Simulation summary

the gas-phase dissociative ionization e⁻ + SiMe(NCO) → SiMe + NCO⁺ + 2 e⁻
functional: PBE0-D3(BJ)//ωB97X-D3(BJ)
remark: not checked against measurements
thermochemical reaction threshold ΔE(0 K): 16.48 eV

gas-phase dissociative ionization e⁻ + GeMe3(CH2tBu) → GeMe2(CH2tBu) + CH3⁺ + 2 e⁻
functional: B2GP-PLYP-D3(BJ)//ωB97X-D3(BJ)
remark: not checked against measurements
thermochemical reaction threshold ΔE(0 K): 13.11 eV

the gas-phase dissociative electron attachment e⁻ + Rh(allyl)(CO) → Rh(CO)⁻ + allyl
functional: PBE0-D3(BJ)//ωB97X-D3(BJ)
remark: not checked against measurements
thermochemical reaction threshold ΔE(0 K): 1.64 eV

dissociative ionization of gaseous Mo(CO)(PF3) to Mo(CO)⁺ + PF3 + 2e⁻ by electron impact
functional: PBE0-D3(BJ)//ωB97X-D3(BJ)
remark: not checked against measurements; a ground state's spin is unsure
thermochemical reaction threshold ΔE(0 K): 8.03 eV

the gas-phase dissociative electron attachment e⁻ + GeCl3(NMe2) → GeCl3 + NMe2⁻
functional: r²SCAN-D4//ωB97X-D3(BJ)
remark: not checked against measurements
thermochemical reaction threshold ΔE(0 K): 2.35 eV

gas-phase dissociative ionization e⁻ + GaCl2(OPh) → GaCl2⁺ + OPh + 2 e⁻
functional: PBE0-D3(BJ)//ωB97X-D3(BJ)
remark: not checked against measurements
thermochemical reaction threshold ΔE(0 K): 10.93 eV

gas-phase dissociative electron attachment e⁻ + MoCpF2 → MoF2 + Cp⁻
functional: B2GP-PLYP-D3(BJ)//ωB97X-D3(BJ)
remark: not checked against measurements; a ground state's spin is unsure
thermochemical reaction threshold ΔE(0 K): 1.86 eV

the gas-phase dissociative ionization e⁻ + Mo(C2H4)(CO) → Mo(CO) + C2H4⁺ + 2 e⁻
functional: PBE0-D3(BJ)//ωB97X-D3(BJ)
remark: not checked against measurements; a ground state's spin is unsure
thermochemical reaction threshold ΔE(0 K): 11.87 eV

the gas-phase ion-pair formation e⁻ + Hf(iPr)Cl3 → HfCl3⁻ + iPr⁺ + e⁻
functional: PBE0-D3(BJ)//ωB97X-D3(BJ)
remark: not checked against measurements
thermochemical reaction threshold ΔE(0 K): 9.10 eV

dissociative electron attachment to gas-phase MoHCl yielding H⁻ and MoCl
functional: PBE0-D3(BJ)//ωB97X-D3(BJ)
remark: not checked against measurements
thermochemical reaction threshold ΔE(0 K): 1.78 eV

ionizing collision of an electron with a free IrBr2 molecule producing IrBr + Br⁺ + 2e
functional: r²SCAN-D4//ωB97X-D3(BJ)
remark: not checked against measurements; includes a large, rough spin-orbit shift
thermochemical reaction threshold ΔE(0 K): 15.49 eV

ionizing collision of an electron with a free LaOCl molecule producing LaO + Cl⁺ + 2e
functional: B2GP-PLYP-D3(BJ)//ωB97X-D3(BJ)
remark: not checked against measurements
thermochemical reaction threshold ΔE(0 K): 17.78 eV

dissociative electron attachment to gas-phase SiF3(OCH2CF3) yielding SiF2(OCH2CF3)⁻ + F
functional: ωB97M-V//ωB97X-D3(BJ)
remark: not checked against measurements
thermochemical reaction threshold ΔE(0 K): 4.34 eV

gas-phase dissociative ionization e⁻ + Mo(NtBu)2H2 → Mo(NtBu)H2⁺ + NtBu + 2 e⁻
functional: r²SCAN-D4//ωB97X-D3(BJ)
remark: not checked against measurements; the double hybrid and the other functionals disagree
thermochemical reaction threshold ΔE(0 K): 11.72 eV

dissociative electron attachment to gas-phase VH4 yielding VH3⁻ + H
functional: PBE0-D3(BJ)//ωB97X-D3(BJ)
remark: not checked against measurements
thermochemical reaction threshold ΔE(0 K): 0.06 eV

the gas-phase dissociative ionization e⁻ + CHF2Br → CHFBr⁺ + F + 2 e⁻
functional: PBE0-D3(BJ)//ωB97X-D3(BJ)
thermochemical reaction threshold ΔE(0 K): 13.28 eV

the gas-phase dissociative electron attachment e⁻ + SiCl3(NiPr2) → SiCl3⁻ + NiPr2
functional: PBE0-D3(BJ)//ωB97X-D3(BJ)
remark: not checked against measurements
thermochemical reaction threshold ΔE(0 K): 1.11 eV

dissociative ionization of gaseous Ni(PF3)4 to Ni(PF3)3⁺ + PF3 + 2e⁻ by electron impact
functional: r²SCAN-D4//ωB97X-D3(BJ)
remark: not checked against measurements; the double hybrid and the other functionals disagree
thermochemical reaction threshold ΔE(0 K): 10.03 eV

the gas-phase ion-pair formation e⁻ + Co(NMe2) → Co⁺ + NMe2⁻ + e⁻
functional: PBE0-D3(BJ)//ωB97X-D3(BJ)
remark: not checked against measurements; a ground state's spin is unsure; an electronic state is unsure
thermochemical reaction threshold ΔE(0 K): 9.41 eV

reaction MoFCl(g) + e⁻ → MoF⁺(g) + Cl(g) + 2e⁻
functional: ωB97M-V//ωB97X-D3(BJ)
remark: not checked against measurements
thermochemical reaction threshold ΔE(0 K): 11.96 eV

dipolar dissociation (DD) channel e⁻ + SiI2 → I⁻ + [SiI]⁺ + e⁻ (gas phase)
functional: CCSD(T)//ωB97X-D3(BJ)
remark: not checked against measurements
thermochemical reaction threshold ΔE(0 K): 6.99 eV

gas-phase dissociative electron attachment e⁻ + NiMe → Ni⁻ + CH3
functional: B2GP-PLYP-D3(BJ)//ωB97X-D3(BJ)
remark: not checked against measurements; the double hybrid and the other functionals disagree; spin-contaminated
thermochemical reaction threshold ΔE(0 K): 0.64 eV

the gas-phase dissociative ionization e⁻ + HfCl(NH2)2 → Hf(NH2)2 + Cl⁺ + 2 e⁻
functional: PBE0-D3(BJ)//ωB97X-D3(BJ)
remark: not checked against measurements; the spin-orbit correction may lower a closed shell slightly too much
thermochemical reaction threshold ΔE(0 K): 18.30 eV

reaction GaHBr2(g) + e⁻ → GaHBr⁺(g) + Br(g) + 2e⁻
functional: B2GP-PLYP-D3(BJ)//ωB97X-D3(BJ)
remark: not checked against measurements
thermochemical reaction threshold ΔE(0 K): 11.08 eV

ionizing collision of an electron with a free CH2FI molecule producing CH2F + I⁺ + 2e
functional: B2GP-PLYP-D3(BJ)//ωB97X-D3(BJ)
remark: this method's mean absolute error is over its lab check's limit
thermochemical reaction threshold ΔE(0 K): 12.44 eV

gas-phase dissociative ionization e⁻ + GaMe2(PH3) → GaMe2⁺ + PH3 + 2 e⁻
functional: PBE0-D3(BJ)//ωB97X-D3(BJ)
remark: not checked against measurements
thermochemical reaction threshold ΔE(0 K): 6.27 eV

dipolar dissociation (DD) channel e⁻ + TaCl3(NH2) → [NH2]⁻ + [TaCl3]⁺ + e⁻ (gas phase)
functional: r²SCAN-D4//ωB97X-D3(BJ)
remark: not checked against measurements
thermochemical reaction threshold ΔE(0 K): 10.93 eV

the gas-phase dissociative electron attachment e⁻ + Si(SiH3)Cl2 → Si(SiH3)Cl + Cl⁻
functional: PBE0-D3(BJ)//ωB97X-D3(BJ)
remark: not checked against measurements
thermochemical reaction threshold ΔE(0 K): 0.21 eV

the gas-phase dissociative electron attachment e⁻ + Al(acac) → Al⁻ + acac, acac: acetylacetonato
functional: PBE0-D3(BJ)//ωB97X-D3(BJ)
remark: not checked against measurements
thermochemical reaction threshold ΔE(0 K): 4.54 eV

the gas-phase dissociative electron attachment e⁻ + CrO2Cl → CrO2 + Cl⁻
functional: B2GP-PLYP-D3(BJ)//ωB97X-D3(BJ)
remark: not checked against measurements; the double hybrid and the other functionals disagree; spin-contaminated
thermochemical reaction threshold ΔE(0 K): -1.43 eV

the gas-phase dissociative electron attachment e⁻ + CHF2O → CHF2⁻ + O, parent molecule: difluoromethoxy radical
functional: r²SCAN-D4//ωB97X-D3(BJ)
remark: not checked against measurements
thermochemical reaction threshold ΔE(0 K): 3.84 eV

the gas-phase dissociative ionization e⁻ + TeMe(CF3) → TeMe⁺ + CF3 + 2 e⁻
functional: B2GP-PLYP-D3(BJ)//ωB97X-D3(BJ)
remark: not checked against measurements
thermochemical reaction threshold ΔE(0 K): 10.46 eV